1. DyZn5 (space group P6/mmm, hexagonal): DFT (r2SCAN) temperature coefficient of resistivity at room temperature 0.35 % per K, electrical resistivity at 77 K 3.5 μΩ·cm, 8 nm wire resistivity at room temperature along the best of three axes 22 μΩ·cm, current-weighted MFP at room temperature 8.7 nm, Drude momentum relaxation time at room temperature 9.8 fs, κ_e (Wiedemann–Franz, 300 K) 42 W/(m·K)
2. Ca2Pt2Ga (space group C2/c, monoclinic): PBEsol with spin–orbit coupling temperature coefficient of resistivity at room temperature 0.35 % per K, electrical resistivity at 77 K 9.4 μΩ·cm, 8 nm wire resistivity at room temperature along the best of three axes 72 μΩ·cm, current-weighted MFP at room temperature 11 nm, Drude momentum relaxation time at room temperature 21 fs, κ_e (Wiedemann–Franz, 300 K) 14 W/(m·K)
3. CaIn5O8 (space group F-43m): DFT (r2SCAN) temperature coefficient of resistivity at room temperature 0.38 % per K, electrical resistivity at 77 K 21 μΩ·cm, 8 nm wire resistivity at room temperature along the best of three axes 190 μΩ·cm, current-weighted MFP at room temperature 3.1 nm, Drude momentum relaxation time at room temperature 4.3 fs, κ_e (Wiedemann–Franz, 300 K) 4.5 W/(m·K)
4. BaPtSn (space group P2_13, cubic): DFT (r2SCAN) temperature coefficient of resistivity at room temperature 0.34 % per K, electrical resistivity at 77 K 8.6 μΩ·cm, 8 nm wire resistivity at room temperature along the best of three axes 94 μΩ·cm, current-weighted MFP at room temperature 14 nm, Drude momentum relaxation time at room temperature 25 fs, κ_e (Wiedemann–Franz, 300 K) 18 W/(m·K)
5. BaRh2Sn2 (space group I4/mmm, tetragonal): DFT (r2SCAN) temperature coefficient of resistivity at room temperature 0.34 % per K, electrical resistivity at 77 K 5.0 μΩ·cm, 8 nm wire resistivity at room temperature along the best of three axes 29 μΩ·cm, current-weighted MFP at room temperature 12 nm, Drude momentum relaxation time at room temperature 17 fs, κ_e (Wiedemann–Franz, 300 K) 31 W/(m·K)
6. YIr3B2 (space group P6/mmm): DFT (r2SCAN) temperature coefficient of resistivity at room temperature 0.36 % per K, electrical resistivity at 77 K 10 μΩ·cm, 8 nm wire resistivity at room temperature along the best of three axes 35 μΩ·cm, current-weighted MFP at room temperature 4.4 nm, Drude momentum relaxation time at room temperature 5.2 fs, κ_e (Wiedemann–Franz, 300 K) 15 W/(m·K)
7. Mo2N (dimolybdenum nitride) (space group Pmmn, orthorhombic): DFT (r2SCAN) temperature coefficient of resistivity at room temperature 0.41 % per K, electrical resistivity at 77 K 2.5 μΩ·cm, 8 nm wire resistivity at room temperature along the best of three axes 18 μΩ·cm, current-weighted MFP at room temperature 5.5 nm, Drude momentum relaxation time at room temperature 10 fs, κ_e (Wiedemann–Franz, 300 K) 28 W/(m·K)
8. Mg2AgAu4Zn (space group P4/mmm, tetragonal): PBEsol with spin–orbit coupling temperature coefficient of resistivity at room temperature 0.34 % per K, electrical resistivity at 77 K 1.6 μΩ·cm, 8 nm wire resistivity at room temperature along the best of three axes 18 μΩ·cm, current-weighted MFP at room temperature 14 nm, Drude momentum relaxation time at room temperature 11 fs, κ_e (Wiedemann–Franz, 300 K) 100 W/(m·K)
9. Sc3InO (space group Pm-3m, cubic): DFT (r2SCAN) temperature coefficient of resistivity at room temperature 0.40 % per K, electrical resistivity at 77 K 3.2 μΩ·cm, 8 nm wire resistivity at room temperature along the best of three axes 51 μΩ·cm, current-weighted MFP at room temperature 4.7 nm, Drude momentum relaxation time at room temperature 12 fs, κ_e (Wiedemann–Franz, 300 K) 22 W/(m·K)
10. YCo2B2 (space group I4/mmm, tetragonal): DFT (r2SCAN) temperature coefficient of resistivity at room temperature 0.44 % per K, electrical resistivity at 77 K 1.1 μΩ·cm, 8 nm wire resistivity at room temperature along the best of three axes 22 μΩ·cm, current-weighted MFP at room temperature 12 nm, Drude momentum relaxation time at room temperature 21 fs, κ_e (Wiedemann–Franz, 300 K) 58 W/(m·K)
11. NbNi3 (space group Pmmn): DFT (r2SCAN) temperature coefficient of resistivity at room temperature 0.38 % per K, electrical resistivity at 77 K 3.0 μΩ·cm, 8 nm wire resistivity at room temperature along the best of three axes 33 μΩ·cm, current-weighted MFP at room temperature 7.0 nm, Drude momentum relaxation time at room temperature 16 fs, κ_e (Wiedemann–Franz, 300 K) 30 W/(m·K)
12. LaIrIn5 (space group P4/mmm, tetragonal): PBEsol with spin–orbit coupling temperature coefficient of resistivity at room temperature 0.35 % per K, electrical resistivity at 77 K 3.2 μΩ·cm, 8 nm wire resistivity at room temperature along the best of three axes 28 μΩ·cm, current-weighted MFP at room temperature 12 nm, Drude momentum relaxation time at room temperature 15 fs, κ_e (Wiedemann–Franz, 300 K) 45 W/(m·K)